Calculated properties

Compound	Symmetry	System	Method	Remark	Result	measured
Fe2ZrGe2	#139	-	DFT-r2SCAN	-	shear modulus 64 GPa; Young's modulus 168 GPa	-
BaO2Cl	#115	-	DFT-HSE06	-	theoretical band gap 2.15 eV	-
Mn2Li2GeO5	#44	(0 1 0) surface	DFT-r2SCAN	-	ionization energy 4.61 eV	-
Cd5TiK	#11	-	DFT-r2SCAN	-	density 5.46 g/cm³; energy above competing phases 219 meV/atom; cohesive energy 1.45 eV/atom; states at Fermi level 0.44 per eV per atom	-
K2SrTc2O5F2	P21/m	-	DFT-r2SCAN	-	bulk modulus 57 GPa	-
GaAlBN3	P21	-	DFT-r2SCAN	-	volume 10.2 Å³/atom	-
FeScC2	#194	double counting: fixed, bands: pbesol, kelvin: 600	PBEsol+DMFT at 600 K with a fixed double counting, paramagnetic	-	paramagnet's gap by DMFT 0.0 eV; mass enhancement by DMFT 2.04; electronic heat capacity coefficient γ by DMFT, per formula unit 15.7 mJ/(mol K²); paramagnet's largest lasting local moment along one axis by DMFT 0.93 μB; largest instantaneous local moment along one axis by DMFT 1.97 μB	-
Ca5Fe6O14	Cm	-	DFT-r2SCAN	-	bulk modulus 86 GPa	-
Fe2AgKS4	#7	-	DFT-HSE06	-	theoretical band gap 1.99 eV	-
W4S9	#38	spin-paired calculation	r²SCAN+rVV10	-	density 6.71 g/cm³; cohesive energy 5.45 eV/atom; states at Fermi level 0.104 per eV per atom	-
MnPb2Si2O7Br	#100	-	DFT-HSE06	-	volume 15.2 Å³/atom	-
VPt3	Pm-3m	-	DFT (LDA)	-	net moment 0.32 μB/atom	saturation moment per atom = 0.0253 μB (Cu3Au type, atomically ordered)
FeZrSc2	#63	-	DFT-PBEsol	-	bulk modulus 83 GPa	-
Pt4Zr3Sb4	#7	-	HSE06 with spin-orbit coupling	-	theoretical band gap 1.08 eV	-
U2Co2Al	Immm	-	DFT-r2SCAN	-	theoretical band gap 0.00 eV	-
Be4Re3B4	#139	-	DFT-r2SCAN	-	bulk modulus 264 GPa	-
TlV4LiC42S8	#1	(0 0 1) surface	DFT-r2SCAN	-	surface energy 0.05 J/m2	-
K3Mn5Al2TiO16	P1	-	r²SCAN+rVV10	-	volume 13.3 Å³/atom	-
Sn2Co2Ge	#191	-	DFT-r2SCAN	-	net moment 0.00 μB/atom	-
Na2OsVO6	C2/m	(31-1) surface	DFT-r2SCAN	perhaps lowered by a distortion	surface energy 0.96 J/m2	-
Cr2MoWC4	#166	-	DFT-r2SCAN	-	shear modulus 155 GPa; Young's modulus 397 GPa	-
Sc6FeCu5O13	#187	-	r²SCAN+U	-	magnetisation with spins free to turn 0.00 T; net moment per magnetic atom with spins free to turn 0.00 μB	-
ilmenite-type NiMnO3	R-3	-	r²SCAN+U	-	volume 9.5 Å³/atom	-
Ni4P3	P4/mmm	no spin	r²SCAN+rVV10	-	volume 13.7 Å³/atom	-